Simulation summary

the reaction Ru(acac)3* + O* → Ru(acac)2* + CH3C(O)2CHC(CH3)O* on Ru(0001), acac: acetylacetonate
functional: harmonic transition-state theory on r²SCAN+rVV10//rev-vdW-DF2
remark: the same calculation in rev-vdW-DF2 missed its lab check on barriers; an adsorbed state has a lower form, perhaps behind a barrier; the saddle is only one stage's, and another may be higher; a lower minimum lies just before the saddle; DFT didn't follow the whole path
base-10 logarithm of the per-site forward rate constant in s⁻¹ at 200 °C and unit coverages: 1.9
base-10 logarithm of the per-site forward rate constant in s⁻¹ at 300 °C and unit coverages: 3.8
base-10 logarithm of the per-site forward rate constant in s⁻¹ at 400 °C and unit coverages: 5.2